First-principles data

r²SCAN run on Hf3ZrSn4Te16, sheet (remark: doubtful: it includes the strain energy of another functional's geometry) finished: alloy formation energy referenced to the corresponding ZrSnTe4 and HfSnTe4 sheets = -0.039 meV atom⁻¹
PBEsol run on ordered Hf0.25Zr0.75SnTe4, 2D slab (remark: doubtful: it includes the strain energy of another functional's geometry) finished: alloy formation energy referenced to the corresponding ZrSnTe4 and HfSnTe4 sheets = -0.181 meV atom⁻¹
r²SCAN run on HfZrSn2Te8, sheet (remark: doubtful: it includes the strain energy of another functional's geometry) finished: alloy formation energy referenced to the corresponding ZrSnTe4 and HfSnTe4 sheets = 0.036 meV atom⁻¹